Computed values

formula & case & method & remark & result \\
\hline
O interstitial in amorphous In-Zn-O (In:Zn = 1:3) & at a site where it rests at charge 0 as a peroxide ion, with O bonded to Zn at 1.98 Å, Zn at 2.04 Å, Zn at 2.42 Å, and O bonded to Zn at 1.98 Å, Zn at 2.04 Å, Fermi level at the conduction band minimum, against ½O2 & DD-PBE0 & a learned potential made the glass; not checked against measurements, and a related check on crystals missed; one site in one model & formation energy of the defect in the 0 charge state 0.65 eV; formation energy of the defect in the -2 charge state -0.68 eV \\
CH2CNCH2* → CH2N* + CH2C* on Al-terminated θ-CuAl2(001) & - & rev-vdW-DF2 & this method missed its lab check; the surface itself rearranges; the barrier may be too low, as DFT didn't follow the whole path & energy barrier for the surface reaction from the adsorbed initial state 1.31 eV \\
clean (0001) surface of cobalt & surface Co atom (bonded to H and 9 Co; level with the adsorbate-free surface's top heavy atom; one of 3 alike) beside reacted HBr (split into Br (on Co) and H (on Co)), adsorbate coverage of 1.19 per nm² & RPBE ΔSCF on r2SCAN+rVV10 geometries & other products may be lower; about the mean of a spin-split line & Co 2p3/2 BE shift from the substrate signal -0.14 eV \\
Zr-substituted wurtzite Al0.75Sc0.25N (cation-site fraction 6.25%) with compensating cation vacancies (cation-site fraction 2.08%) & unstressed single-domain crystal, disorder represented by a single Al32Sc12Zr3N48 quasirandom cell & r2SCAN+rVV10 & - & electronic (clamped-ion) part of the piezoelectric coefficient e33 -0.43 C/m²; internal-strain part of the piezoelectric stress constant e33 3.12 C/m²; elastic constant C33 without internal-strain relaxation 375 GPa \\
gaseous Si(NMe2)3(NEtMe) & name: tris(dimethylamino)(ethylmethylamino)silane & ωB97M-V without VV10//ωB97X-D3(BJ) & - & μ 0.09 D \\
monoclinic HfO2, space group P21/c, with Zr substituted on 50% of the cation sublattice & fully relaxed, single Hf16Zr16O64 SQS & DFT-r2SCAN & not checked against measurements & direction-averaged optical permittivity 4.70 \\
Cu(111)/wz-Al0.67Sc0.33N(0001)/Cu(111) heterostructure under short-circuit conditions & 8-cation-layer monodomain film, zigzag-chain ordering of the minority cation, abrupt interfaces, face-centered cubic copper strained to match & PBEsol with a finer k-mesh on r2SCAN+rVV10 geometries & the same calculation in HSE06 missed its lab check & electron injection barrier at the electrode from which the polarization points away 1.32 eV; electron Schottky barrier height with polarization pointing toward the interface 1.08 eV; depth of the valence-band maximum below the electrode Fermi level (P away from the interface) 1.43 eV; Φp (P pointing toward the interface) 1.67 eV \\
amorphous SiO2 with 4.1 OH groups/nm² & surface O atom (bonded to H and Si, and to Al of the adsorbate; donating an H bond to O; 1.5 Å below the adsorbate-free surface's top heavy atom) beside intact adsorbed Al(NMe2)3, adsorbate coverage of 0.69 per nm² & r2SCAN ΔSCF on r2SCAN+rVV10 geometries & its lab check passed, but had no case like this; one small patch, and a learned potential made the glass; the surface is metastable, as it has a lower form; at best metastable, as a reacted form is lower & O 1s XPS binding energy referred to the vacuum level of the surface before adsorption and calibrated to a single measured peak 539.20 eV; O 1s BE shift from the substrate signal 0.99 eV; initial-state O 1s chemical shift referenced to the substrate signal 1.12 eV; final-state component of the O 1s CLS (referenced to the substrate line) -0.13 eV \\
SiO2/GaN (polar faces) & N atom (bonded to 3 Ga at 1.84 Å; 0.0 Å from the defect's centre; 1.0 Å into the GaN from the interface at the N face (000-1) of GaN) at an N dangling bond (backed by three Ga) (charge -1; 1.0 Å into the GaN from the interface at the N face (000-1) of GaN) in a stack & HSE06 ΔSCF & atoms' shifts narrowly missed their lab check; one small model of the interface & N 1s binding energy minus its average over interior sites of the GaN without the defect -1.99 eV \\
the reaction CHCHO* → HCO* + CH* on Ir(211) & - & rev-vdW-DF2 & this method missed its lab check & energy barrier for the surface reaction from the adsorbed initial state 0.98 eV \\
monoclinic HfO2 & substitutional Sc on the Hf site, charge 0, spin 1/2, about C1 symmetry, nucleus: O with 3 Hf at 2.03 to 2.16 Å, 2.77 Å from the atom with the most spin & PBEsol on HSE06 geometries & a lower, rearranged state exists & ¹⁷O isotropic hyperfine coupling constant -4.85 MHz; ¹⁷O dipolar hyperfine coupling T (A∥ = a_iso + 2T) -11.7 MHz; ¹⁷O quadrupole coupling constant -1.20 MHz; site spin magnetisation (Voronoi-cell integration) 0.074 electrons \\
reaction cyclo[CH(SiH)CHCHCHCH]* → (Cp)* + SiH* on Si-terminated ZrSi2(021) (axes c < a < b) & - & RPBE//rev-vdW-DF2 & not checked against measurements & energy of reaction with all species adsorbed separately -0.46 eV \\